RPBE//rev-vdW-DF2 run on the reaction C2H2* → CHC* + H* on Ru(0001) finished: ETS − EIS, with the adsorbed reactant as initial state = 0.74 eV, ETS − E(gas-phase reactant) = -1.69 eV